First-principles data

compound  space group  system  theory  WF [eV]
SmFe₂Si₂  I4/mmm  (001)-oriented surface, different surface termination, without spin polarization  GGA-PBEsol  2.22
LaNi₄Ru  Cmmm  (110)-oriented surface  r²SCAN  2.67